compound  method  remark  ΔH‡ at 298 K for one step [kJ mol⁻¹]  ΔS‡ at 298 K and 1 bar for one step [J/(mol K)]
the gas-phase reaction SiH2F2 → SiHF + HF  PBE0-D3(BJ)  the same calculation in ωB97M-V missed its lab check on main-group barriers  357.6  20